Task: estimate the r2SCAN meta-GGA result for a missing N atom complexed with a P atom occupying a Si lattice site in beta-Si<sub>3</sub>N<sub>4</sub> (charge +2, on the N site with 3 Si at 1.73 to 1.74 Å) (remark: such values missed their lab check).
Answer: initial-state N 1s core-level binding energy shift relative to the pristine crystal for an atom 3.5 Å from the defect center 1.17 eV, initial-state N 1s core-level binding energy shift relative to the pristine crystal for an atom 3.6 Å from the defect center 1.15 eV and initial-state N 1s core-level binding energy shift relative to the pristine crystal for an atom 5.1 Å from the defect center 2.36 eV

Q: What does r2SCAN meta-GGA give for F on N's site next to P on N's site in wurtzite GaN in P63mc (charge 0) (remark: such values missed their lab check)?
A: The mean initial-state N 1s binding energy shift of 2 atoms at 4.4 Å from the defect centre, relative to the pristine crystal is -0.26 eV and the initial-state N 1s core-level binding energy shift relative to the pristine crystal for an atom 4.5 Å from the defect center is 0.11 eV.

Q: What does r2SCAN meta-GGA give for interstitial Al in wurtzite AlN in No. 186 (charge +3) (remark: such values missed their lab check)?
A: The initial-state N 1s core-level binding energy shift relative to the pristine crystal for an atom 1.8 Å from the defect center is 1.65 eV, the mean initial-state N 1s binding energy shift of 2 atoms at 2.0 Å from the defect centre, relative to the pristine crystal is 2.38 eV, the mean initial-state N 1s binding energy shift of 2 atoms at 2.1 Å from the defect centre, relative to the pristine crystal is 2.45 eV, the initial-state N 1s core-level binding energy shift relative to the pristine crystal for an atom 2.5 Å from the defect center is 1.98 eV, the initial-state N 1s core-level binding energy shift relative to the pristine crystal for an atom 3.6 Å from the defect center is 1.23 eV and the initial-state N 1s core-level binding energy shift relative to the pristine crystal for an atom 4.1 Å from the defect center is 2.36 eV.

Task: estimate the r2SCAN meta-GGA result for a H interstitial complexed with a C atom occupying a B lattice site in c-BN (charge 0) (remark: such values missed their lab check).
Answer: mean initial-state N 1s binding energy shift of 3 atoms at 1.7 Å from the defect centre, relative to the pristine crystal 1.00 eV, initial-state N 1s core-level binding energy shift relative to the pristine crystal for an atom 1.8 Å from the defect center -2.35 eV and initial-state N 1s core-level binding energy shift relative to the pristine crystal for an atom 3.9 Å from the defect center -0.33 eV

Q: What does r2SCAN meta-GGA give for a Sn atom occupying a Si lattice site in Si<sub>2</sub>N<sub>2</sub>O in No. 36 (charge 0) (remark: such values missed their lab check)?
A: The initial-state N 1s core-level binding energy shift relative to the pristine crystal for an atom 5.0 Å from the defect center is 0.11 eV.